Simulation summary

Compound & Symmetry & Case & Functional & Result \\
\hline
Ag4S3O3 & P1 & -2% biaxial strain in the (100) plane & DFT-r2SCAN & volume 16.7 Å³/atom \\
Sc4S2TeSeH4 & C2/m & - & PET-OMAD-S (machine-learned potential) & bulk modulus 101 GPa \\